First-principles data

- Ca6Pt2Au in P-31m: r2SCAN volume 32.5 Å³/atom
- Mo3 S7 Se1 Ti1 in Pm: r2SCAN density of states within about 0.4 eV of the Fermi level 0.292 states/eV per atom
- intermetallic CoPd3Ni3 in Imm2: r2SCAN magnetic moment 0.75 μB/atom
- intermetallic Ag6InAl in R-3, Mg incorporated on the In sublattice (MgIn), substituted fraction x = 1/4: HSE06 density of states within about 0.4 eV of the Fermi level 0.248 states/eV per atom
- In2Al3P5 in Cm, neutral Al vacancy (site 1 of 3), 30-atom cell, from the pure elements: r2SCAN formation energy 4.41 eV
- Cd1 In1 P1 Se1(11-20) slab in R3m, 8.4 Å thin film: MACE-MPA-0 (machine-learned potential) surface energy 0.38 J/m2
- 1T-PtS2 in P-3m1, Si substituting for S, 1 in 18: r2SCAN+D3(BJ) lattice constant a 3.564 Å, mean distance from the doped site to its 3 nearest neighbours 2.363 Å
- intermetallic TaCu, (101)-oriented film, around 10 Å thick, {221} surface in the parent cubic setting: PBEsol density of states within about 0.2 eV of the Fermi level 0.789 states/eV per atom
- VCrMnGe (vanadium chromium manganese germanide) in F-43m, (110) facet, 6.1 Å thin film: r2SCAN (remark: doubtful) density of states within about 0.2 eV of the Fermi level 0.561 states/eV per atom, spin polarisation near the Fermi level -39.19 %, largest spin moment on one atom 3.251 μB
- Rb2SrCaAs2 (rubidium strontium calcium arsenide) in P-4m2, Si incorporated on the As sublattice (SiAs), substituted fraction x = 1/8: AM05 net spin moment of the cell 1 μB
- HfZrTi2N4 (hafnium zirconium titanium nitride) in P4/mmm, Ge incorporated on the Ti sublattice (GeTi), substituted fraction x = 1/8: r2SCAN lattice constant a 3.143 Å, lattice constant c 8.874 Å, mean distance from the doped site to its 6 nearest neighbours 2.282 Å, change in volume per atom 1.512 %
- CaRuPtSi2 (calcium ruthenium platinum silicide) in I-4m2, neutral Ca on the Pt site (CaPt), calculated in a cell of 25 atoms: HSE06 density of states within about 0.4 eV of the Fermi level 0.324 states/eV per atom